Simulation summary

## a free-standing (101) film of 6 cation layers cut from tetragonal (P42/nmc) HfO2, indexed on a 3.6 × 3.6 × 5.2 Å cell, 1×2 cell, bare, doped with 2 Al for Hf and 1 O vacancy per 89 Å² cell, dopants in the second cation layer
PBEsol on r2SCAN+rVV10 geometries results
remark: the same calculation in r2SCAN+rVV10 missed its lab check; the doped film is only metastable; the doped film is only metastable with the dopants in the middle
segregation energy from the film's middle (negative if favorable): -0.512 eV per Al